compound	case	functional	zero-point correction to the activation barrier (from the adsorbed state) [eV]	zero-point correction to the transition-state energy (relative to the separated reactants) [eV]	zero-point correction to the adsorption energy before reaction [eV]	zero-point correction to the reaction energy (from the separated reactants to the product) [eV]
hydrogen-terminated silicon (111) with one Si-H bond per top-layer atom	etch step I2(g) → I (on a further Si) + I (on a further Si), with the surface's Si-Si parted, and Si-H formed (the first reaction of I2 near the Si-Si back bond of (*Si)3SiI), supercell cross-section 1.15 nm²	r²SCAN+rVV10	-0.05	-0.04	0.01	0.00